tetragonal Sc4AsS4 in I4/m, no. 87 | r2SCAN | N(EF): 0.28 per eV per atom
hexagonal LaPt4In4 in P63/mmc, no. 194 | r2SCAN | N(EF): 0.36 per eV per atom
monoclinic Sr6CuAg3 in P21/m, no. 11 | r2SCAN | N(EF): 0.77 per eV per atom
TiRh6Ge in P4/mmm | r2SCAN | N(EF): 0.55 per eV per atom
monoclinic LaIrAuSn2 in P21/m, no. 11 | r2SCAN | N(EF): 0.49 per eV per atom
tetragonal Pd6CuBi in P4/mmm, no. 123 | r2SCAN | N(EF): 0.74 per eV per atom
cubic ZrCo2Zn in Fm-3m, no. 225 | r2SCAN | N(EF): 0.42 per eV per atom
orthorhombic NbMoNi6 in Pmm2, no. 25 | r2SCAN | N(EF): 0.67 per eV per atom
monoclinic SrZn3Ge2 in C2/m, no. 12 | r2SCAN | N(EF): 0.18 per eV per atom
monoclinic Cr(SO4)2Br in C2/m, no. 12 | r²SCAN+U+rVV10 | N(EF): 0.26 per eV per atom
InSn2 in I4/mmm | r2SCAN | N(EF): 0.46 per eV per atom
orthorhombic VMnAs2 in Pnnm, no. 58 | r2SCAN | N(EF): 0.44 per eV per atom
tetragonal HfPd6Ga in P4/mmm, no. 123 | r2SCAN | N(EF): 0.31 per eV per atom
HfTi3Sb2As2 in P3m1 | r2SCAN | N(EF): 0.38 per eV per atom
ScCd7 in Cmcm | r2SCAN | N(EF): 0.42 per eV per atom
MgInGa14 in Amm2 | r2SCAN | N(EF): 0.39 per eV per atom
orthorhombic Ca2AuGa3 in Fmmm, no. 69 | r2SCAN | N(EF): 0.41 per eV per atom
orthorhombic Zr2Ti3In3 in Immm, no. 71 | r2SCAN | N(EF): 0.58 per eV per atom
trigonal Mg3Pt2 in P-3m1, no. 164 | r2SCAN | N(EF): 0.37 per eV per atom
tetragonal NbPt9Cu2 in P4/mmm, no. 123 | r2SCAN | N(EF): 1.07 per eV per atom
tetragonal Mn2Co2RhPtAl2 in P-4m2, no. 115 | r2SCAN | N(EF): 0.31 per eV per atom
monoclinic Y6Pd2N in P21/c, no. 14 | r2SCAN | N(EF): 0.94 per eV per atom
triclinic Ag2SnAsS4 in P1, no. 1 | r2SCAN | N(EF): 0.56 per eV per atom
monoclinic Cu3V4Se8 in Cm, no. 8 | r2SCAN | N(EF): 0.20 per eV per atom